According to optB88-vdW, Fe$_3$Ni$_5$ [Cmmm] has a magnetic moment per atom of 1.37 μB per atom.
At the optPBE-vdW level, the (100) surface plane of Li$_2$O$_6$RuSn [Pnn2] (film thickness 9.8 Å) shows a magnetic moment per atom of 0.14 μB per atom.
At the SOGGA level, a neutral v$_\text{Sb}$ center in Ga$_2$Nb$_5$Sb [I4/mcm] (32-atom supercell) shows a DOS within ~0.4 eV of E$_F$ of 0.616 states/eV per atom.
According to r²SCAN+D3(BJ), a Ge$_\text{Te}$ center in hexagonal GaTe [P6$_3$/mmc] (1 of 16 replaced) has a length of lattice vector a of 4.080 Å, a length of lattice vector c of 16.69 Å, an average nearest-neighbor distance at the 3-coordinate dopant site of 2.397 Å and a relative variation of the volume per atom of -1.316 %.